Calculated properties

LDA gives Ba2TiSnO6 (space group P4/mmm, #123) (-2.25% biaxial strain parallel to (001)) a volume of 13 Å³/atom.